Computed values

reaction of W(NH₂)₃Cl₂ with NH₃ to form W(NH₂)₄Cl and HCl in the gas phase
functional: ωB97X-D3(BJ)
298 K reaction entropy at 1 bar: -0.6 J/(mol K)
zero-point vibrational energy contribution to the heat of reaction: -10.3 kJ/mol